First-principles data

Calculations on a complex of Li at an interstitial site and a Cd substitutional on Ga in GaN (gallium nitride) (most favourable atomic arrangement for each defect charge) with DFT-HSE06 (remark: it may have changed its form; not checked against measurements) yield a ΔE_form (+2% biaxial strain, (001) plane, q = +1, E_F at VBM) of -429 meV. Calculations on a complex of Li at an interstitial site and a Mg substitutional on Hf in m-HfO2 (charge 0, spin 1/2, about C1 symmetry, nucleus: Li with 5 O at 1.85 to 2.18 Å, 1 Mg at 2.35 Å and 2 Hf at 2.74 to 2.78 Å, part of the defect, 2.18 Å from the atom with the most spin) with r2SCAN on HSE06 geometries (remark: this charge is never the stable one) yield an a_iso(⁷Li) of -3.73 MHz, an anisotropic ⁷Li hyperfine constant b (A∥ = a + 2b) of 2.12 MHz, an e²qQ/h for ⁷Li of 0.12 MHz and an integrated spin magnetization in the atom's Voronoi volume of 0.000 electrons. With r2SCAN+rVV10, we obtain for the reaction O-H* + Hf(NMe2)4 → O-Hf(NMe2)3* + HNMe2 (first ligand exchange) on hydroxylated β-Ga2O3(010), with 5.8 terminal OH and 5.8 bridging OH per nm² (1.37 nm² cell) (remark: a surface atom is also pulled from its site; other bonds change too) a change in the reaction energy on including ZPE, for separated reactants going to separated products of 0.02 eV. Calculations on a hydroxyl's O at interstitial H (charge +1) in amorphous In-Zn oxide (In:Zn = 1:1) with r2SCAN with a full core hole (remark: such values missed their lab check; a learned potential made the glass; some sites aren't minima in HSE06; some sites include a lasting rearrangement of the glass) yield a mean O K-edge leading-edge position at 0.25 Mb for the 6 sites with 1 In and 2 Zn in the first coordination shell (1 eV broadening, calibrated to the experimental ZnO peak position) of 533.49 eV, an O K-edge onset for O bonded to 3 Zn (σ = 0.25 Mb, 1 eV broadening, calibrated to expt. ZnO peak, avg. of 4 sites) of 533.48 eV, a normalized first moment of the O K-edge absorption spectrum over 528–548 eV (1 eV broadening, calibrated to the measured ZnO peak, 28-site average) of 539.33 eV, a center of gravity of the O K-edge absorption spectrum between 528 and 548 eV (broadened by 1 eV, calibrated against the measured peak of ZnO, lowest of 28 sites) of 538.77 eV, a center of gravity of the O K-edge absorption spectrum between 528 and 548 eV (broadened by 1 eV, calibrated against the measured peak of ZnO, highest of 28 sites) of 539.68 eV and a dispersion (1 s.d.) of oxygen K-edge X-ray absorption centroids across 28 sites of 0.23 eV. Calculations on the gas-phase dissociative electron attachment e⁻ + BMe2(tBu) → BMe(tBu) + CH3⁻ with r2SCAN-D4//ωB97X-D3(BJ) (remark: not checked against measurements) yield a thermodynamic threshold energy at 0 K of 4.19 eV. Calculations on a complex of a Ta substitutional on Zr and a N substitutional on O in baddeleyite (ZrO2) (charge -1, spin 1/2, on the O site with 4 Zr at a mean 2.21 Å, about C1 symmetry, nucleus: Zr with 6 O at 2.08 to 2.29 Å and 1 N at 2.12 Å, 3.93 Å from the atom with the most spin) with DFT-HSE06 yield an integrated spin magnetization in the atom's Voronoi volume of 0.025 electrons, an atomic s spin population ρ_s (PAW sphere) of 0.003 electrons and an atomic d spin population ρ_d (PAW sphere) of 0.020 electrons. Calculations on a Cr substitutional on Sn in rutile SnO2 (neutral charge state, spin moment 2 μ_B, orientationally averaged) with HSE06 (partly with r2SCAN force constants) + T-matrix and Boltzmann transport (remark: the same calculation in r2SCAN missed its lab check; leaves out scattering by the defect's spin or reorientation) yield a lattice thermal conductivity at 300 K for a defect concentration of 1 × 10¹⁷ cm⁻³ of 47.7 W/(m·K), a lattice thermal conductivity (LTC) with 1 × 10^18 defects/cm^3 at T = 300 K of 47.6 W/(m·K), a phonon thermal conductivity at 300 K and a defect density of 1 × 10¹⁹ cm⁻³ of 46.7 W/(m·K), a lattice thermal conductivity at 300 K for a defect concentration of 1 × 10²⁰ cm⁻³ of 40.2 W/(m·K) and a k_L (300 K, defect conc. 1e21 cm⁻³) of 22.0 W/(m·K). With optB88-vdW//rev-vdW-DF2, we obtain for the loss of one H atom from adsorbed Si2H6 to the Mo(321) surface, leaving SiH3SiH2* and H*, at a fluorine precoverage of 10.8 atoms per nm² (periodic surface cell of 1.11 square nanometres) (remark: the same calculation in rev-vdW-DF2 missed its lab check on clean surfaces' barriers; an adsorbed state may be short-lived; the saddle is mainly another motion than the bond's breaking) a reverse activation barrier from the separately adsorbed products of 0.21 eV. Calculations on a single S adatom on W(110) with transition-state theory on RPBE with r2SCAN+rVV10's prefactor (remark: the same calculation in r2SCAN+rVV10 missed its lab check on barriers) yield a rate constant k_hop(25 °C) per path, easiest direction of 92 s⁻¹, a rate constant k_hop(100 °C) per path, easiest direction of 10000 s⁻¹, a rate constant k_hop(250 °C) per path, easiest direction of 2.3e+06 s⁻¹ and a rate constant k_hop(400 °C) per path, easiest direction of 4.7e+07 s⁻¹. Calculations on the GaAs(110) surface carrying 17.7 adsorbed fluorine atoms per nm², with no adsorbates beforehand (in-plane supercell area: 1.35 nm2) with r2SCAN+rVV10 (remark: a rebuilt layer, which a real surface needn't reach) yield a mean Bader atomic charge q_B of added F bonded to 2 neighboring Ga, one or more of them over 0.6 Å higher than the F of -0.76 e and a d_avg(F–Ga) for introduced F bound to 2 Ga (the highest of them more than 0.6 Å above that F) of 1.942 Å. Calculations on the gas-phase protolysis B(CH3)(OH)2 + H2O → B(OH)3 + CH4 with transition-state theory with Eckart tunneling on r2SCAN-D4//ωB97X-D3(BJ) (remark: the same calculation in ωB97M-V missed its lab check on rates) yield a log10 rate constant (cm3 molecule-1 s-1, 100 °C, high-P limit) of -31.8, a log10 rate constant (cm3 molecule-1 s-1, 200 °C, high-P limit) of -28.0, a log10 rate constant (cm3 molecule-1 s-1, 300 °C, high-P limit) of -25.4 and a log10 rate constant (cm3 molecule-1 s-1, 400 °C, high-P limit) of -23.6. Calculations on a free-standing 0.73 nm thick (100) film of PtAl [P213] (6 atomic layers, both faces Al/Pt-terminated and cut 0.92 Å above the next Al/Pt layer, with 4.2 H atoms/nm² adsorbed in an ordered layer on the top face, 300 K, current along the more conductive in-plane <100> axis) with PBEsol on rescaled r2SCAN geometries (remark: not checked against measurements) yield a conductance per unit width in the ballistic limit of 3.32 G₀/nm, a ballistic conductance per unit area of 0.353 ×10¹⁵ S/m², a ratio of ballistic conductance per cross-sectional area to that of the bulk of 1.69, a conductivity ratio σ/σ_bulk assuming equal, constant relaxation times of 1.54 and a ballistic conductance normalized to the clean-film value in the same crystallographic direction of 0.722. Calculations on the transition state of the gas-phase protolysis Ta(CH3)3Cl2 + CH3CH2OH → Ta(CH3CH2O)(CH3)3Cl + HCl (singlet path) with ωB97X-D3(BJ) yield a magnitude of the imaginary wavenumber of 707 1/cm and a net charge of the first reactant fragment from Hirshfeld population analysis of -0.11 e. Calculations on the etch step (*O)3Si(OH) + HF(g) + HF(g) → (*O)3SiF + HF(g) + H2O(g) (HF replacing OH, with a second HF as the proton's relay) on α-cristobalite SiO2(101) with 4.9 single Si-OH groups per nm² (in-plane supercell area: 1.63 nm2) with r2SCAN+rVV10 (remark: this method missed its lab check on barriers) yield an E(TS) − E(adsorbed state) of 0.92 eV. With RPBE//rev-vdW-DF2, we obtain for the reaction Ta(NH2)Cp2* + H* → Ta(NH2)(Cp)* + CpH* on N-terminated ε-TaN(10-11) (remark: this method puts whole depositions too far uphill) a ΔE_rxn (species adsorbed separately) of -0.24 eV. With PBEsol on HSE06 geometries, we obtain for a complex of a N substitutional on O and a F substitutional on O in HfSiO4 [No. 141] (charge -1, spin 1/2, about Cs symmetry, nucleus: O with 1 Si at 1.65 Å and 2 Hf at 2.08 to 2.25 Å, 1.65 Å from the atom with the most spin, mean of 2 alike) (remark: this charge is never the stable one; the sign means little, as η is near 1) a ¹⁷O C_Q of 2.48 MHz.